Computed values

Formula; Symmetry; Case; Functional; Result
cubic boron nitride; -; (110) facet, 3.8 Å thick; LDA; valence band maximum below the vacuum level 6.47 eV
orthorhombic CaF4Mg; Cmmm, #65; (010) facet, 3.6 Å thick; PBE+D3; valence band maximum below the vacuum level 6.85 eV
SnGeSe4; P2/m; -; PBE+D3(BJ); "cell length a 5.930 Å; lattice parameter b 3.721 Å; length of lattice vector c 6.465 Å; crystal density 5.904 g/cm^3; nearest-neighbor distance averaged over all atoms 2.619 Å; ∠(a, c) of the conventional cell 90.04 degrees"
monoclinic CoPtSi2; P21, #4; (001) facet, 9.4 Å thick; PBE; D(E) averaged from about 0.2 eV below to about 0.2 eV above EF 0.612 states/eV per atom